First-principles data

monoclinic TaBiBa2O6, interstitial hydrogen, at the defect's most favorable μ limit by r²SCAN with HSE06 band edges (remark: The perfect crystal gains by a distortion that a defect or a carrier set off in another calculation, so it is probably unstable at 0 K, and these numbers are for the undistorted form) -> formation energy (charge +1, Fermi level at VBM) -0.46 eV